Computed values

## tetragonal Hg₂GeTe₄ (I4̄)
r2SCAN+rVV10 results
formation enthalpy: -0.1 eV per atom

## Al2WO6 (P-31m)
Boltzmann equation in r2SCAN results
relative coherence contribution to the lattice thermal conductivity at room temperature (BTE, r2SCAN): 1.58 %
r2SCAN Boltzmann-transport lattice thermal conductivity anisotropy (highest/lowest direction) at room temperature: 1.21
lowest principal lattice thermal conductivity at room temperature from the phonon Boltzmann equation with r2SCAN force constants: 21.39 W/mK
mean phonon Γ/ω at room temperature (r2SCAN BTE): 0.84 %
lattice thermal conductivity (κ_xx + κ_yy + κ_zz)/3 at room temperature (r2SCAN, BTE): 22.86 W/mK
average lattice thermal conductivity at room temperature for a grain size of 20 nm (r2SCAN): 7.7 W/mK

## BaB3C12N3H (P-6)
r2SCAN results
formation enthalpy: -0.5 eV per atom

## tetragonal Cu₄Au₅Al (P4/m)
r2SCAN results
mass per unit volume: 14.24 g/cm³
energy relative to competing phases: 5 meV atom⁻¹
cohesion energy: 3.76 eV per atom
density of states at the Fermi energy: 0.29 per eV per atom

## Ba2PtTiO6 (Fm-3m), (110) surface
r2SCAN results
surface formation energy: 1.4 J m-2

## hexagonal MgSi₈C₈ (P6̄m2)
PBEsol results
modulus of elasticity in shear: 167 GPa
Young's modulus: 392 GPa

## trigonal YMgIn₃SnN₆ (P3)
r2SCAN results
formation enthalpy: -0.5 eV per atom

## cubic Al₇Sb₉ (F4̄3m), (110) slab
r2SCAN+rVV10 results
surface formation energy: 0.6 J m-2